Calculations on gaseous Ca(OH)2 (name: dihydroxocalcium) with binary-encounter-Bethe (BEB) theory on Hartree-Fock orbitals with an ωB97M-V threshold (remark: not checked against measurements) yield an electron-impact ionization rate constant (Maxwellian EEDF, Te = 2 eV) of 2.5e-16 m³/s, an electron-impact ionization rate constant (Maxwellian EEDF, Te = 3 eV) of 1.9e-15 m³/s, an electron-impact ionization rate constant (Maxwellian EEDF, Te = 5 eV) of 1.1e-14 m³/s and an electron-impact ionization rate constant (Maxwellian EEDF, Te = 10 eV) of 5.4e-14 m³/s. Calculations on gaseous GeCl3(NEtMe) (name: trichloro(ethylmethylamino)germane) with binary-encounter-Bethe (BEB) theory on Hartree-Fock orbitals with an ωB97M-V threshold (remark: not checked against measurements) yield an electron-impact ionization rate constant (Maxwellian EEDF, Te = 2 eV) of 3.6e-16 m³/s, an electron-impact ionization rate constant (Maxwellian EEDF, Te = 3 eV) of 3.3e-15 m³/s, an electron-impact ionization rate constant (Maxwellian EEDF, Te = 5 eV) of 2.4e-14 m³/s and an electron-impact ionization rate constant (Maxwellian EEDF, Te = 10 eV) of 1.4e-13 m³/s. With binary-encounter-Bethe (BEB) theory on Hartree-Fock orbitals with an ωB97M-V threshold, we obtain for gaseous [Al(NMe2)3]2 (name: tris(dimethylamido)aluminium dimer) (remark: not checked against measurements) an electron-impact ionization rate constant (Maxwellian EEDF, Te = 2 eV) of 1.6e-15 m³/s, an electron-impact ionization rate constant (Maxwellian EEDF, Te = 3 eV) of 1.1e-14 m³/s, an electron-impact ionization rate constant (Maxwellian EEDF, Te = 5 eV) of 6.4e-14 m³/s and an electron-impact ionization rate constant (Maxwellian EEDF, Te = 10 eV) of 3.4e-13 m³/s. With binary-encounter-Bethe (BEB) theory on Hartree-Fock orbitals with an ωB97M-V threshold, we obtain for gaseous Sn(NEtMe) (name: (ethylmethylamido)tin) (remark: not checked against measurements) an electron-impact ionization rate constant (Maxwellian EEDF, Te = 2 eV) of 1.7e-15 m³/s, an electron-impact ionization rate constant (Maxwellian EEDF, Te = 3 eV) of 7.8e-15 m³/s, an electron-impact ionization rate constant (Maxwellian EEDF, Te = 5 eV) of 3.3e-14 m³/s and an electron-impact ionization rate constant (Maxwellian EEDF, Te = 10 eV) of 1.3e-13 m³/s. Calculations on gaseous SnCl3(NMe2) (name: trichloro(dimethylamido)tin) with binary-encounter-Bethe (BEB) theory on Hartree-Fock orbitals with an ωB97M-V threshold (remark: not checked against measurements) yield an electron-impact ionization rate constant (Maxwellian EEDF, Te = 2 eV) of 3.5e-16 m³/s, an electron-impact ionization rate constant (Maxwellian EEDF, Te = 3 eV) of 3.1e-15 m³/s, an electron-impact ionization rate constant (Maxwellian EEDF, Te = 5 eV) of 2.3e-14 m³/s and an electron-impact ionization rate constant (Maxwellian EEDF, Te = 10 eV) of 1.3e-13 m³/s. With binary-encounter-Bethe (BEB) theory on Hartree-Fock orbitals with an ωB97M-V threshold, we obtain for gaseous Cu(acac)(NCMe) (name: (acetonitrile)(acetylacetonato)copper) (remark: not checked against measurements; its ionization threshold is unsure; Hartree-Fock's electronic state may differ from DFT's) an electron-impact ionization rate constant (Maxwellian EEDF, Te = 2 eV) of 1e-15 m³/s, an electron-impact ionization rate constant (Maxwellian EEDF, Te = 3 eV) of 5.5e-15 m³/s, an electron-impact ionization rate constant (Maxwellian EEDF, Te = 5 eV) of 2.9e-14 m³/s and an electron-impact ionization rate constant (Maxwellian EEDF, Te = 10 eV) of 1.5e-13 m³/s. Calculations on gaseous SiH2(NHtBu) (name: (tert-butylamido)dihydridosilicon) with binary-encounter-Bethe (BEB) theory on Hartree-Fock orbitals with an ωB97M-V threshold (remark: not checked against measurements) yield an electron-impact ionization rate constant (Maxwellian EEDF, Te = 2 eV) of 7.2e-16 m³/s, an electron-impact ionization rate constant (Maxwellian EEDF, Te = 3 eV) of 4.2e-15 m³/s, an electron-impact ionization rate constant (Maxwellian EEDF, Te = 5 eV) of 2.3e-14 m³/s and an electron-impact ionization rate constant (Maxwellian EEDF, Te = 10 eV) of 1.2e-13 m³/s. Calculations on gaseous BHBr2 (name: dibromoborane) with binary-encounter-Bethe (BEB) theory on Hartree-Fock orbitals with an ωB97M-V threshold (remark: not checked against measurements) yield an electron-impact ionization rate constant (Maxwellian EEDF, Te = 2 eV) of 2.3e-16 m³/s, an electron-impact ionization rate constant (Maxwellian EEDF, Te = 3 eV) of 2.1e-15 m³/s, an electron-impact ionization rate constant (Maxwellian EEDF, Te = 5 eV) of 1.4e-14 m³/s and an electron-impact ionization rate constant (Maxwellian EEDF, Te = 10 eV) of 7.4e-14 m³/s. Calculations on gaseous AsEt3 (name: triethylarsine) with binary-encounter-Bethe (BEB) theory on Hartree-Fock orbitals with an ωB97M-V threshold (remark: not checked against measurements) yield an electron-impact ionization rate constant (Maxwellian EEDF, Te = 2 eV) of 7.1e-16 m³/s, an electron-impact ionization rate constant (Maxwellian EEDF, Te = 3 eV) of 4.8e-15 m³/s, an electron-impact ionization rate constant (Maxwellian EEDF, Te = 5 eV) of 2.9e-14 m³/s and an electron-impact ionization rate constant (Maxwellian EEDF, Te = 10 eV) of 1.5e-13 m³/s. Calculations on gaseous ZnBrI (name: bromoiodozinc) with binary-encounter-Bethe (BEB) theory on Hartree-Fock orbitals with an ωB97M-V threshold (remark: not checked against measurements) yield an electron-impact ionization rate constant (Maxwellian EEDF, Te = 2 eV) of 5e-16 m³/s, an electron-impact ionization rate constant (Maxwellian EEDF, Te = 3 eV) of 3.9e-15 m³/s, an electron-impact ionization rate constant (Maxwellian EEDF, Te = 5 eV) of 2.3e-14 m³/s and an electron-impact ionization rate constant (Maxwellian EEDF, Te = 10 eV) of 1e-13 m³/s. Calculations on gaseous Ta(NH2) (name: amidotantalum) with binary-encounter-Bethe (BEB) theory on Hartree-Fock orbitals with an ωB97M-V threshold (remark: not checked against measurements; its ionization threshold is unsure; Hartree-Fock's electronic state may differ from DFT's) yield an electron-impact ionization rate constant (Maxwellian EEDF, Te = 2 eV) of 1.5e-15 m³/s, an electron-impact ionization rate constant (Maxwellian EEDF, Te = 3 eV) of 7e-15 m³/s, an electron-impact ionization rate constant (Maxwellian EEDF, Te = 5 eV) of 2.8e-14 m³/s and an electron-impact ionization rate constant (Maxwellian EEDF, Te = 10 eV) of 9.6e-14 m³/s. With binary-encounter-Bethe (BEB) theory on Hartree-Fock orbitals with an ωB97M-V threshold, we obtain for gaseous As2 (name: diarsenic) (remark: not checked against measurements) an electron-impact ionization rate constant (Maxwellian EEDF, Te = 2 eV) of 6.6e-16 m³/s, an electron-impact ionization rate constant (Maxwellian EEDF, Te = 3 eV) of 4.3e-15 m³/s, an electron-impact ionization rate constant (Maxwellian EEDF, Te = 5 eV) of 2.2e-14 m³/s and an electron-impact ionization rate constant (Maxwellian EEDF, Te = 10 eV) of 8.6e-14 m³/s.